Simulation summary

1. F_O in low-density a-InGaZnO4 (4.75 g/cm³), O site, originally CN = 3 with r(O–Ga) = 1.83, 1.85 Å and r(O–Zn) = 1.90 Å: DD-PBE0 (remark: a learned potential made the glass; not checked against measurements; one site in one model) Fermi level, counted upwards from the conduction band minimum, at which the ion takes two electrons and parts into a neutral O vacancy and a distant ion (charge +1) -0.10 eV
2. Mg-doped 3C-SiC (F-43m, 7.6×10²⁰ cm⁻³, 1.56% of Si sites substituted), periodically doped with neutral impurities, r2SCAN cell parameters from before doping, excluding SOC: LAK on r2SCAN geometries (remark: not checked against measurements; a negative gap means that bands overlap) calculated occupied–unoccupied gap of the doped cell on the sampled k-grid -0.120 eV
3. monolayer α-In2Se3-type Al2SeTe2 whose planes run Se, Al, Te, Al, Te from the bottom, coherent polarization reversal at fixed lattice, polar form having its fourfold metal below: r2SCAN+rVV10 (remark: not checked against measurements) polarization reversal barrier out of the polar state 159.43 meV per 5-atom cell, ΔEsw back from the reversed form 77.50 meV per 5-atom cell
4. indium zinc oxide (amorphous, 1 In per 1 Zn), O atom (bonded to 2 In and 2 Zn; 3.57 Å from the defect) at interstitial H (charge -1; as a hydroxyl; nearest metals Zn at 2.4 Å, Zn at 2.5 Å, Zn at 2.6 Å, Zn at 2.8 Å and In at 3.3 Å): LAK on r2SCAN geometries (remark: such values missed their lab check; a learned potential made the glass; it may ionize in a larger cell; metals trap two of the electrons, and in HSE06 such forms are almost never as stable as charge +1) oxygen-17 quadrupolar coupling C_Q 0.96 MHz
5. Si2Cl6 adsorbed on hydroxylated monoclinic HfO2(001) with 7.6 × 10¹⁴ bridging OH per cm², molecular adsorption, coverage 0.95 nm⁻²: ωB97M-V//r2SCAN+rVV10 (remark: not checked against measurements; partly dissociated, with a bond stretched by over 18%) adsorption energy (negative if bound) -2.40 eV
6. loss of the acetylacetonate ligand from Ir(acac)(CO)2* to give Ir(CO)2* + acac* on Ir(111) bearing 15.5 preadsorbed Zn per nm², 1.61 nm² cell, acac: acetylacetonate: harmonic transition-state theory on optB88-vdW//rev-vdW-DF2 (remark: the same calculation in rev-vdW-DF2 missed its lab check on clean surfaces' barriers; DFT didn't follow the whole path; may be too fast, as any rise to the separated fragments isn't counted) log10 of the rate constant of the forward reaction in s⁻¹ at 200 °C 4.9, log10 of the rate constant of the forward reaction in s⁻¹ at 300 °C 6.3, log10 of the rate constant of the forward reaction in s⁻¹ at 400 °C 7.2, log10 of the reaction probability per incident gas molecule at 300 °C -2.4
7. amorphous In-Ga-Zn oxide (In:Ga:Zn = 5:1:3), O atom (bonded to 1 In, 2 Ga and 1 Zn; 3.72 Å from the defect) at interstitial H (charge +1; as a hydroxyl; nearest metals Zn at 2.4 Å, Zn at 2.5 Å, Zn at 2.5 Å, In at 2.6 Å and In at 2.7 Å): LAK on r2SCAN geometries (remark: such values missed their lab check; a learned potential made the glass; the structure isn't a minimum in HSE06; includes a lasting rearrangement of the glass; the sign means little, as η is near 1) oxygen-17 quadrupolar coupling C_Q -1.04 MHz
8. •N≡Si2Ga dangling bond with an added H, near the interface of Si3N4 on polar-face GaN, interface 1 between GaN (Ga face, (0001)) and amorphous Si3N4, 1.3 Å into the Si3N4: HSE06 (remark: one site in one model; a lower structure may be missing; a form with H as a separate proton is probably lower; not checked against measurements) binding energy with respect to free atomic hydrogen (positive if favorable) for a Fermi level at the GaN valence band edge 3.51 eV
9. Mn substituting for Si at the (131) twin boundary in C54 TiSi2, 1.37 solute atoms per nm², with a the shortest axis and c the longest: r2SCAN + Landauer transport (remark: this method missed its lab check on pure metals' clean boundaries; what a magnetic solute adds depends strongly on the functional; may not be converged) spin-up resistance-area product 3.65 fΩ m², spin-down resistance-area product 3.76 fΩ m²
10. amorphous In-Ga-Zn oxide (In:Ga:Zn = 5:1:6), O atom (bonded to 2 In and 1 Zn at 1.90 to 2.14 Å), defect-free, quenched sample 5: LAK on r2SCAN geometries (remark: such values missed their lab check; a learned potential made the glass) oxygen-17 quadrupolar coupling C_Q 2.56 MHz
11. diamond cubic Si in Fd-3m, Zn on Si's site next to interstitial Cr, charge -1, spin 5/2, about C3v symmetry: PBEsol on HSE06 geometries total net spin on chromium atoms 3.03 electrons, total net spin on silicon atoms 1.91 electrons, total net spin on zinc atoms 0.06 electrons
12. the gas-phase oxidative addition CuCp + SiH4 → CuH(SiH3)Cp: CCSD(T)//ωB97X-D3(BJ) (remark: the same calculation in ωB97M-V missed its lab check on transition metals' reaction enthalpies; a species has a lower, rearranged form; a species is a high-lying triplet, not what would really form) enthalpy of reaction at 298 K 184.3 kJ mol⁻¹
13. gas-phase reaction TiCl(OMe)3 → Ti(OMe)3 + Cl: PBE0-D3(BJ) ΔrS(298 K, 1 bar) 152 J/(mol K)
14. gaseous V(tBu)Cl3, name: (tert-butyl)trichlorovanadium: ωB97M-V//ωB97X-D3(BJ) contribution of vanadium 3d atomic orbitals to the molecular orbital holding the excess electron in the rearranged anion 81 %, contribution of chlorine 3p atomic orbitals to the molecular orbital holding the excess electron in the rearranged anion 15 %, ⟨r²⟩^(1/2) of the extra electron's orbital in the rearranged anion 1.3 Å
15. Ru in P63/mmc, hexagonal, cleavage through a sheet of Ta on Ru sites in the (0001) plane, Ta areal density 5.26 nm⁻², i.e. 1 per 3 in-plane primitive cells, uncharged cell, interlayer spacing 2.13 Å at the cut: RPBE on rescaled r2SCAN geometries (remark: not checked against measurements) relaxed W_sep (total for the two surfaces) 4.69 J/m2
16. hydroxylated anatase TiO2(001) surface (4.7 terminal OH/nm²), O atom (in C3H9O3Ti; bonded to C and Ti; one of 2 alike) of the adsorbed product of the step O-H* + Ti(OMe)4 → O-Ti(OMe)3* + MeOH, surface concentration Γ = 0.78 nm⁻²: PBEsol ΔSCF on r2SCAN+rVV10 geometries (remark: its lab check passed, but had no case like this; the real surface's full reconstruction is left out; the product may have lower forms) O 1s core-level binding energy (CLBE, from the surface's pre-adsorption vacuum level, aligned to one measured peak) 537.12 eV, oxygen 1s core-electron binding energy shift (ΔCEBE) from the same level in the substrate 1.44 eV
17. reaction Mo((CH3)3CN)2(N(CH3)2)2* → Mo(CH3C(CH2)(CH3)N)((CH3)3CN)(N(CH3)2)2* + H* on Si-terminated tetragonal MoSi2(112) precovered with 4.8 H per nm², in-plane cell area 1.65 nm²: optB88-vdW//rev-vdW-DF2 (remark: the same calculation in rev-vdW-DF2 missed its lab check on clean surfaces' barriers; it binds differently on the clean surface) ΔEa,app (covered − clean), with gas-phase reference states 0.16 eV
18. β-Si3N4 in P63/m, hexagonal, Gd_Si defect, at the chemical-potential limit giving the lowest formation energy, Δμ(Gd) = -3.13 eV, Δμ(Si) = -1.6 eV (elemental references): r2SCAN with HSE06 band edges (remark: not converged with the cell's size; an unsure finite-size correction; the guest's 4f shell is frozen; not checked against measurements) formation energy (charge -3, Fermi level at VBM) 18.11 eV
19. the reaction HCl* → Cl* + H* on Ru/Si-terminated CsCl-type RuSi(110) precovered with 6.2 P per nm², 0.97 nm² cell: rev-vdW-DF2 (remark: not checked against measurements; the surface itself rearranges) ΔE_rxn (species adsorbed separately) -0.49 eV
20. cobalt interstitial in amorphous WO3, q = +3 e, averaged over the simulation cells: HSE06 on r2SCAN geometries (remark: not checked against measurements; a learned potential made the glass; a saddle is unconfirmed; a lower path may be missing) barrier to diffuse 10 Å from its lowest-energy site 2.80 eV
21. homogeneous gas reaction OsO4 + N2H4 → OsO3(NH2NH)(OH) (addition route): ωB97X-D3(BJ) (remark: a species has a lower, rearranged form) reaction entropy ΔSr (298 K, 1 bar) -143.3 J/(mol K), zero-point vibrational energy contribution to the heat of reaction 3.2 kJ mol⁻¹
22. α-cristobalite SiO2(101) with 4.9 single silanols per nm², N atom (in C10H26MoN3O; bonded to H, C and Mo) of the adsorbed product of the step O-Mo(NtBu)2(NMe2)* + H2O → O-Mo(NtBu)(NHtBu)(NMe2)(OH)* (earlier: Mo(NtBu)2(NMe2)2 binds at O-H and loses NMe2 as HNMe2), coverage 0.61 per nm²: HSE06 ΔSCF on r2SCAN+rVV10 geometries (remark: its lab check passed, but had no case like this; the product may have lower forms) N 1s core-level binding energy (CLBE, from the surface's pre-adsorption vacuum level, aligned to one measured peak) 403.82 eV
23. 4H-SiC, Ti_Si–O_i, 4H polytype, charge +1, spin 1/2, on the quasi-cubic site of Si, about Cs symmetry, nucleus: Ti with 1 O at 1.93 Å and 5 C at 1.97 to 2.83 Å, part of the defect, 2.35 Å from the atom with the most spin: DD-PBE0 on HSE06 geometries (remark: transition-metal guests' couplings missed their lab check; the orbital term is left out, and may be large) ⁴⁷Ti anisotropic hyperfine coupling b (A∥ = a + 2b) 2.51 MHz
24. fragmentation of surface-bound CH3CH(CH3)NCHCHNC(CH2)CH3 into CH3CH(CH3)NCH and CH3C(CH2)NCH adsorbates on NiSi(010) (Ni and Si in the terminating layer, unit cell edges b < a < c): optB88-vdW//rev-vdW-DF2 (remark: not checked against measurements) ΔE_rxn (species adsorbed separately) -0.06 eV